Computed values

wurtzite GaN (P63mc), Cd on Ga's site next to Mn on Ga's site, in its lowest form at each charge by HSE06 hybrid DFT (remark: not checked against measurements) → lowest principal value of the elastic dipole (positive if it expands the crystal) (charge 0) 6.6 eV, middle principal value of the elastic dipole (positive if it expands the crystal) (charge 0) 7.8 eV, highest principal value of the elastic dipole (positive if it expands the crystal) (charge 0) 13.4 eV
corundum (Al2O3), vacancy–yttrium defect pair (V_Al–Y_Al), minimum-energy configuration at every charge state by r2SCAN meta-GGA (remark: not checked against measurements) → lowest principal value of the elastic dipole (positive if it expands the crystal) (charge -3, Fermi level at the valence band top) 20.3 eV, middle principal value of the elastic dipole (positive if it expands the crystal) (charge -3, Fermi level at the valence band top) 32.4 eV, highest principal value of the elastic dipole (positive if it expands the crystal) (charge -3, Fermi level at the valence band top) 43.4 eV
4H-SiC (P63mc, hexagonal), vacancy–boron defect pair (V_Si–B_Si), minimum-energy configuration at every charge state by DD-r2SCAN (remark: the spin is unsure; not checked against measurements) → lowest principal value of the elastic dipole (positive if it expands the crystal) (charge -1, Fermi level at the valence band top) -8.4 eV, middle principal value of the elastic dipole (positive if it expands the crystal) (charge -1, Fermi level at the valence band top) -2.0 eV, highest principal value of the elastic dipole (positive if it expands the crystal) (charge -1, Fermi level at the valence band top) -1.1 eV